First-principles data

A (110)-oriented slab of Ta$_{2}$WCu intermetallic (about 9 Å thick, with Ag for the outermost Cu) was studied in hybrid DFT (HSE06), where its electronic DOS in a window of about ±0.2 eV centered on the Fermi energy equals 0.608 states/eV per atom.